Calculated properties

DFT (LDA) run on In2GaAl3P6 in P3m1, trigonal, neutral point defect V_{In} (site 2 of 2), 36-atom cell (remark: doubtful) finished: total spin magnetic moment of the cell = 0.999 μ_B
optB88-vdW run on MnNiF6 in R-3, rhombohedral, point defect Sn_{Mn}, 1 in 4 finished: total spin magnetic moment of the cell = 17 μ_B, maximum spin magnetic moment on a single atom = 2.727 μ_B
WC run on In7P2Sb5 in Cm, monoclinic, neutral point defect V_{In} (site 7 of 7), 42-atom cell (remark: doubtful: the moment doesn't fit the electron count, so bands are partly filled on this k-mesh) finished: total spin magnetic moment of the cell = 0.779 μ_B, maximum spin magnetic moment on a single atom = 0.499 μ_B
DFT (r2SCAN) run on Ba2LaRuO6 in P-1, triclinic, point defect N_{O} (site 3 of 3), 1 in 24 (remark: not the ground state) finished: total spin magnetic moment of the cell = 9 μ_B